{"formula": "TaNbTiVO8", "sg": "Cm", "xc": "rev-vdW-DF2", "remark": "doubtful: it includes the strain energy of another functional's geometry", "enthalpy of mixing ΔH_mix from the Cm end members Nb2TiVO8 and Ta2TiVO8 [meV/atom]": 0.473}